Computed values

cobalt(II) orthosilicate [Fd-3m]
functional: r2SCAN+U
Co-projected ⟨ωph⟩: 217 1/cm
Si-projected ⟨ωph⟩: 559 1/cm
O-projected ⟨ωph⟩: 492 1/cm